Calculated properties

We ran HSEsol on a neutral Ru-on-Si antisite in Ru5Si3 in P63/mcm (32-atom cell) and found that its DOS within ~0.4 eV of EF is 0.476 states/eV per atom.
When V_{Y} (q = 0) in monoclinic Y2HfO5 in C2/c, no. 15 (32 atoms per supercell) is calculated with DFT-PBEsol, the total magnetic moment per cell is 3 μ_B and the maximum atom-resolved spin moment is 0.790 μ_B.
We ran r²SCAN+D3(BJ) on Bi_{Te} in rhombohedral Mg2TeCl2 in R-3m, no. 166 (1 of 7 replaced) (remark: doubtful: the moment doesn't fit the electron count, so bands are partly filled on this k-mesh) and found that its total magnetic moment per cell is 0.557 μ_B and its maximum atom-resolved spin moment is 0.143 μ_B.
We ran DFT-r2SCAN on the (100) surface of SrZn2GeSi in I4mm (6.5 Å film) and found that its average nearest-neighbor distance is 2.646 Å, its vertical distance between the film's topmost and bottommost nuclei is 4.580 Å and its smallest interatomic separation is 2.445 Å.
We ran EAM (force field) on CoNiCu2 in P-6m2 and found that its G_VRH is 63.19 GPa, its modulus of elasticity (Hill average) is 163.5 GPa, its elastic stiffness coefficient c11 is 241.0 GPa, its elastic stiffness coefficient c12 is 111.0 GPa, its elastic stiffness coefficient c13 is 59.55 GPa and its elastic stiffness coefficient c33 is 250.7 GPa.
When a tetragonal LaRhPdIn2(100) slab in P4/nmm, no. 129 (9.1 Å thick layer) is calculated with vdW-DF3-opt1, the work function φ is 3.97 eV.
We ran DFT-r2SCAN on monoclinic CoAu5In4 in Cm, no. 8 and found that its DOS within ~0.2 eV of EF is 0.421 states/eV per atom.
When trigonal BaLaPd2P2 in P-3m1, no. 164 is calculated with MACE-MPA-0 (machine-learned potential), the B0 is 78 GPa.